Calculated properties

Formula	Space group	Theory	Remark	Electron effective mass [mₑ]
YGe₂NbO₈	I4̄, No. 82	HSE06	-	2.39
MgSc₂HfO₆	R3, No. 146	MVS	doubtful	2.36
Cd₂GaPN₄	Pmn2₁, No. 31	MGGAC	-	0.25
ZnSc₂GeN₄	Pm, No. 6	optB86b-vdW	-	0.21
K₂PdS₂	Cmc2₁, No. 36	r2SCAN-L	-	0.87
GaPOSe₃	P1, No. 1	r2SCAN+D3(BJ)	doubtful	0.93
In2SeS	Pmn21	r2SCAN	-	0.32
Cd₄Zn₂S₃Se₃	P3m1, No. 156	MGGAC	-	0.18
P₄Se₄Br₃Cl	Cm, No. 8	rVV10	-	0.50
ZrSn₂S₃Se₃	R3, No. 146	r2SCAN+D3(BJ)	-	0.54
Y4S4TeSe	C2/m	r2SCAN	-	0.45
NaCaLaBr₆	P3, No. 143	HISS	-	1.09
Ga₃Al₂P₄As	R3m, No. 160	PBEsol	-	0.35
YHBr₂	P6₃/mmc, No. 194	r2SCAN+D3(BJ)	-	1.06
CaAl₂SnO₆	R3, No. 146	r2SCAN+D3(BJ)	-	0.42
Ga₂AlBN₄	P4̄2m, No. 111	SCAN+rVV10	-	0.28